MACE-MPA-0 (machine-learned potential) predicts that TaCo5 (space group Cmmm) has a volume of 11.8 Å³/atom.

DFT-HSE06 predicts that Sr3InO (space group Pm-3m) has a formation energy of -1.32 eV/atom.

HSE12s gives MgHgF4 (space group P4/mmm) a calculated band gap of 4.60 eV.

DFT-PBEsol predicts that L12 Fe3Ge (-3% uniaxial strain along [111], other dimensions held) has a net magnetic moment of 1.53 μB/atom. Experiment gives unstrained Fe3Ge (cubic, Pm-3m) a saturation moment per atom of 1.65 μB.